[rev-vdW-DF2] bilayer PtS₂ in antiparallel alignment as it slides from the AbC AcB to the AbC BaC configuration, at +2% biaxial strain, sites lettered from the bottom, anions in capitals (remark: not checked against measurements): theoretical shear strength for interlayer slip = 590 MPa
[HSE06 (partly with r²SCAN force constants) + T-matrix and Boltzmann transport] wurtzite aluminum nitride, Crᵢ, charge +3, 3 unpaired electrons, no free-carrier scattering, 1e20 defects/cm³, averaged over directions (remark: the same calculation in r2SCAN missed its lab check on dopants that give free carriers; the defect's scattering is probably a little low; leaves out scattering by the defect's spin or reorientation): κ_L (300 K, massless defect, IFC perturbation only) = 167 W/m-K
[r²SCAN+rVV10 on rev-vdW-DF2 geometries] bare wurtzite ZnO(10-10), ordered monolayer of the thiol C2H6S (R-SH → RS* + H*, R = ethyl, H* on a surface anion), 2.98 molecules per nm², 1 per cell (remark: not checked against measurements): energy change per molecule on reaction of the gas with the uncoated surface (negative if energy is released) = -2.18 eV
[RPBE//rev-vdW-DF2] H₂ on the Al-terminated (110) surface of Al₃Ta precovered with 15.8 Ta/nm², 1.4 nm² cell (remark: the same calculation in rev-vdW-DF2 missed its lab check on clean surfaces; an adsorbed state may be short-lived; it may split as it lands; it binds differently on the clean surface): change in E_ads with respect to the pristine surface (positive = less strongly bound) = -0.22 eV